With r2SCAN with semicore states, we obtain for an O atom (bonded to 2 Ga and 1 Zn at 1.85 to 1.95 Å) (the lower in coupling of 2 such) in amorphous InGaZnO4 (defect-free, quenched sample 8) (remark: such values missed their lab check; a learned potential made the glass) a nuclear quadrupole coupling constant C_Q of ¹⁷O of 3.82 MHz.